Computed values

Q: What does r²SCAN with HSE06 band edges give for crystalline Hf3ZrN4 on top of a-HfO2, with 7 O/nm² at the interface (remark: a learned potential made the glass; doubtful)?
A: The E_F − E_v at the interface is 3.659 eV.

Task: estimate the r²SCAN+rVV10 result for Ca(001) on top of CaWO4(112) (scheelite type) (remark: this method failed its lab check).
Answer: ideal work of separation (W_sep) 1.20 J/m², adhesion work (no more than twice the surface energy of the metal) 1.10 J/m² and Young contact angle θ_Y 0 degrees

Q: What does r²SCAN+rVV10 give for tetragonal HgCdTe2(001) [zincblende (100)]/rhombohedral NaScO2(10-14)?
A: The separation work is 0.45 J/m², the shortest interatomic distance across the interface is 2.48 Å and the interface dipole barrier is 1.03 eV.

Task: estimate the r²SCAN with HSE06 band edges result for Nb5Si3 on top of Si(001), with Y segregated at the interface (remark: this method failed its lab check).
Answer: E_c − E_F at the interface 0.27 eV and E_F − E_v at the interface 0.85 eV

Q: What does r²SCAN+rVV10 with HSE06 band edges give for a TiC(100) contact to ML MoS2 (remark: this method failed a lab check: a barrier's change between two contacts, against spectra)?
A: The E_c − E_F at the interface is 0.502 eV and the E_F − E_v at the interface is 1.575 eV.

Q: What does r²SCAN with HSE06 band edges give for CoSi2 on H-terminated diamond(110) (remark: this method failed its lab check)?
A: The E_c − E_F at the interface is 4.78 eV and the E_F − E_v at the interface is 0.51 eV.

Task: estimate the r2SCAN result for substitutional Ge on the Ga site at the As-terminated Al(001)/GaAs(001) interface (1.56 x 10^14 cm^-2) (remark: the Fermi level reaches a band edge; an idealized interface; this method failed its lab check on Si and Ge).
Answer: electron Schottky barrier height 0.04 eV and p-type Schottky barrier height 0.92 eV

Q: What does r2SCAN give for YSe on top of ZnO(0001)?
A: The interfacial energy per unit area (γ_int) is -2.75 J/m².

Task: estimate the r²SCAN+rVV10 result for Re(0001) on top of SrF2(110) (fluorite type).
Answer: interfacial spacing d 2.37 Å

Q: What does r2SCAN give for largely disordered Mg3Nb on amorphous Al2O3 with 4.5 O/nm² between them (remark: a learned potential made the glass; this method failed its lab check)?
A: The metal gate effective work function is 3.383 eV.

Task: estimate the r²SCAN+rVV10 result for a BiTeBr/ZrS2 heterobilayer.
Answer: binding energy between the layers 10.98 meV/Å², vdW gap width 3.325 Å and interfacial dipole step ΔV -0.059 eV

Task: estimate the dielectric-dependent PBE0 result for a-Pr0.7Be0.3O1.35 in contact with InGaAs2 (remark: a learned potential made the glass; this method failed its lab check; 4f levels left out).
Answer: calculated gate dielectric bandgap 5.475 eV

Q: What does r²SCAN+rVV10 with HSE06 band edges give for W(110) on Ta3N5(011) (pseudobrookite structure)?
A: The E_c − E_F at the interface is 0.22 eV.

Q: What does r²SCAN+rVV10 give for cubic CoSi2(110)/cubic YSe(100)?
A: The separation work is 1.86 J/m², the shortest interatomic distance across the interface is 2.67 Å and the work function difference (CoSi2 minus YSe) is 2.26 eV.

Task: estimate the HSE06 result for substitutional B on the Al or Ga site at the Al0.25Ga0.75N/GaN(0001) heterointerface (2.85 x 10^14 cm^-2).
Answer: segregation energy from bulk GaN -0.08 eV, segregation energy from bulk Al0.25Ga0.75N 0.05 eV, partitioning energy (bulk Al0.25Ga0.75N minus bulk GaN) -0.13 eV and change in band lineup (Al0.25Ga0.75N minus GaN) -0.01 eV

Task: estimate the r²SCAN with HSE06 band edges result for TaPd2 on 6H-SiC(000-1) (remark: this method failed its lab check).
Answer: E_c − E_F at the interface 0.86 eV and E_F − E_v at the interface 2.04 eV

Task: estimate the r2SCAN result for Pt3Y on top of a-HfSiO4 (remark: a learned potential made the glass; this method failed a lab check: effective work function on HfO₂).
Answer: metal gate effective work function 4.491 eV

Task: estimate the r²SCAN+rVV10 result for Ru(0001) on top of ZnTiO3(10−14) (ilmenite type).
Answer: interfacial spacing d 1.60 Å

Task: estimate the r²SCAN+rVV10 with HSE06 band edges result for P21/c La2SiO5(10-1) on I41/amd CaCrO4(101).
Answer: ΔE_v (La2SiO5 relative to CaCrO4) 1.29 eV and ΔE_c (La2SiO5 relative to CaCrO4) 3.97 eV

Task: estimate the r²SCAN+rVV10 result for rhombohedral LaAlO3(10-14) (distorted by relaxation)/bcc Mo(110) (remark: this method missed its lab check).
Answer: out-of-plane static permittivity of the film's bulk crystal 26.4 and bulk electronic dielectric constant of the film material normal to the interface 4.42

Q: What does r2SCAN give for Se in place of P at the interface of In0.5Al0.5P on In0.5Ga0.5P(001) (1.55×10¹⁴ per cm²)?
A: The segregation energy from bulk In0.5Ga0.5P is 0.04 eV, the segregation energy from bulk In0.5Al0.5P is -0.04 eV and the partitioning energy (bulk In0.5Al0.5P minus bulk In0.5Ga0.5P) is 0.08 eV.

Task: estimate the r²SCAN+rVV10 result for hexagonal Ti2AlC(0001)/orthorhombic CaSO4(001).
Answer: shortest interatomic distance across the interface 1.98 Å and interface dipole barrier 2.41 eV

Task: estimate the r²SCAN+rVV10 result for rock-salt KI(100)/tetragonal SnO(001).
Answer: separation work 0.18 J/m², shortest interatomic distance across the interface 3.85 Å and interface dipole barrier -0.15 eV

Q: What does r²SCAN+rVV10 give for Cd(0001) on top of PdSi(111) (MnP type)?
A: The ideal work of separation (W_sep) is 1.61 J/m², the Young contact angle θ_Y is 0 degrees and the interfacial spacing d is 1.81 Å.